Computed values

With r2SCAN meta-GGA, we obtain for ordered Ga0.25Al0.75P0.5Sb0.5 [Amm2, orthorhombic] (-2% [001] uniaxial strain) a hole effective mass mh* harmonically averaged over directions of 0.239 m_e, an energy relative to the unstrained structure of 2.324 meV/atom and a uniaxial stress (tension positive) of -1.485 GPa.